Computed values

r²SCAN+SOC run on Sn₂ScLa₉ (#123), neutral lanthanum vacancy (site 4 of 4), 24-atom cell, from the pure elements (remark: doubtful: it includes the strain energy of another functional's geometry) finished: energy of formation = 0.99 eV
DFT (PBEsol) run on Ga₂CoIr₂FeHf₂ (#115), neutral cobalt vacancy, 32-atom cell, from the pure elements finished: energy of formation = 0.01 eV
OFR2 run on PdCoSi₄ (#166), neutral palladium vacancy, 24-atom cell, from the pure elements (remark: doubtful: it includes the strain energy of another functional's geometry) finished: energy of formation = 2.57 eV
r2SCAN meta-GGA run on Pt₂K₃O₄ (#63), neutral platinum vacancy (site 1 of 2), 36-atom cell, from the pure elements finished: energy of formation = 2.54 eV
optB88-vdW run on Nb₅TaAs₂P₄ (#1), neutral arsenic antisite on the niobium site (site 3 of 5), 48-atom cell, from the pure elements (remark: doubtful: it includes the strain energy of another functional's geometry) finished: energy of formation = 3.99 eV
DFT (PBEsol) run on Y2TaPd9 (P4/mmm), neutral Ta-on-Pd antisite (site 4 of 4), 24-atom cell, from the pure elements finished: energy of formation = 2.28 eV
HSE06 hybrid DFT run on Al₆RhGe₂ (#157), neutral germanium vacancy, 54-atom cell, from the pure elements (remark: doubtful: it includes the strain energy of another functional's geometry) finished: energy of formation = 1.30 eV
r²SCAN+D3(BJ) run on Zn6SSe5 (Pmm2), neutral Se vacancy (site 1 of 3), 24-atom cell, from the pure elements finished: energy of formation = 4.07 eV
r2SCAN meta-GGA run on Ni₂ScSi (#194), neutral silicon self-interstitial, 32-atom cell, from the pure elements finished: energy of formation = 0.05 eV
HSE06 hybrid DFT run on Sr2LaInTe4 (P2/m), neutral Sr vacancy (site 1 of 2), 32-atom cell, from the pure elements (remark: doubtful: it includes the strain energy of another functional's geometry) finished: energy of formation = 4.28 eV
HSE06 hybrid DFT run on RhRuBaP₂ (#119), neutral boron at an interstitial site, 25-atom cell, from the pure elements (remark: doubtful: it includes the strain energy of another functional's geometry) finished: energy of formation = 1.18 eV
HSE06 hybrid DFT run on Ni₅Ir₄ (#139), neutral iridium vacancy, 27-atom cell, Ni-rich (remark: doubtful: it includes the strain energy of another functional's geometry) finished: energy of formation = 2.27 eV